Simulation summary

formula & space group & method & cohesive energy correction ΔE_coh from AFQMC [eV/atom] \\
\hline
K₂LiBO₃ & C2 & AFQMC on cohesion (against r2SCAN) & -0.02 \\
Rb2CaF4 & I4/mmm & AFQMC on cohesion (against r2SCAN+rVV10) & -0.13 \\